Crystal, Case, Theory, Einstein wavenumber ν̃_E in the stiffest direction with the remaining atoms held fixed [cm^-1], Middle principal Einstein frequency of the atom with the rest of the lattice held fixed [cm^-1], Einstein-oscillator wavenumber ν̃_E for one atom vibrating along its axis of smallest force constant in an otherwise rigid lattice [cm^-1]
monoclinic Ga2O3, "interstitial O next to O-site S (O_i–S_O), charge 0, at a 3-fold site of O, Cs symmetry, atom: the defect's S, with 1 O and 3 Ga as neighbours", r²SCAN, 604, 421, 324